alpha-Ta2C, Cu in an interstitial position / r2SCAN / Cu binding energy (one added atom): -4.15 eV / volume occupied by a single inserted Cu atom: 14.9 Å^3 / M_tot(host cell + one Cu atom) − M_tot(host cell): 0.00 μB
Mo7TeO24 (space group P1), interstitial Cu / r2SCAN (remark: with one Te atom pushed out of its site) / Cu binding energy (one added atom): 0.23 eV / volume occupied by a single inserted Cu atom: 43.6 Å^3
Cd13In2Se16 (space group I-42m), Cu in an interstitial position / r2SCAN+rVV10 (remark: may include the filling of a band) / Cu binding energy (one added atom): -0.27 eV
Cd14GeSe16 (space group Cm), Cu in an interstitial position / r2SCAN+rVV10 (remark: may include the filling of a band) / Cu binding energy (one added atom): 0.11 eV